Cs5RbBr6 (cesium rubidium bromide) (No. 10), at the lattice parameters of Cs5RbI6 by HSE06 => computed energy gap 4.7 eV
NbN (Fm-3m) by PBE (remark: doubtful) => near-Fermi-level density of states (DOS, window half-width ≈ 0.2 eV) 0.455 states/eV per atom
ordered Si0.125Ge0.875 (No. 215), (111) in-plane biaxial strain of -1.6% by Tersoff (force field) (remark: without LO-TO splitting) => ω_max(Γ) 430 cm⁻¹
ordered Hf0.5Zr0.5O2 (No. 115) by r²SCAN => V/N 11 Å3/atom
Th3Ge2 (thorium germanide) (No. 127), (001) in-plane biaxial strain of -2.25% by PET-OMat-S (machine-learned potential) => strain energy per atom 12.95 meV atom⁻¹, average in-plane normal stress (+ tensile, − compressive) -3.448 GPa
CsRbZrCl6 (cesium rubidium zirconium chloride) (No. 216) by SevenNet-0 (machine-learned potential) => V/N 33 Å3/atom
W2Se3Te, sheet, +1.6% biaxial strain in its plane by HSE06 => computed energy gap 1.7 eV
GaAl2As2P (No. 8) by LDA => computed direct band gap 1.402 eV
MnZnTe2 (manganese zinc telluride) (No. 160) by PBEsol (remark: not the ground state) => E_form -0.1 eV atom⁻¹
Mn-Fe-Ni compound MnFeNi2 (No. 12), uniaxial strain ε = +1% along [100] by AM05 (remark: not the ground state) => magnetic moment per atom 1.4 Bohr magnetons per atom
ordered GeZr0.5Ti0.5O3 (No. 107) by SevenNet-0 (machine-learned potential) (remark: without LO-TO splitting) => ω_max(Γ) 894 cm⁻¹
Zr2TiC3 (zirconium titanium carbide) (No. 71), at the lattice parameters of Nb2TiC3 by PBE => near-Fermi-level density of states (DOS, window half-width ≈ 0.2 eV) 0.143 states/eV per atom